DFT results

Within r2SCAN, Ru3Mo4 in I4/mmm is found to have a DOS near E_F (about ±0.2 eV) of 1.167 states/eV per atom.